wurtzite OZn in P6₃mc, substitutional Cu on the Zn site, charge 0, spin 1/2, about Cs symmetry, nucleus: O with 3 Zn at 1.96 to 1.97 Å and 1 Cu at 2.01 Å, 2.01 Å from the atom with the most spin by r2SCAN on HSE06 geometries (remark: its structure isn't quite that of the measured centre) => oxygen-17 quadrupole coupling constant (QCC) 0.75 MHz, local spin population from Voronoi analysis 0.032 electrons
monoclinic HfO2 in P21/c, Al on Hf's site next to interstitial H, charge +1, spin 1/2, about C1 symmetry, nucleus: O with 3 Hf at 2.05 to 2.15 Å, 2.61 Å from the atom with the most spin by DD-PBE0 on HSE06 geometries (remark: a lower, rearranged state exists; the sign means little, as η is near 1) => oxygen-17 quadrupole coupling constant (QCC) -0.82 MHz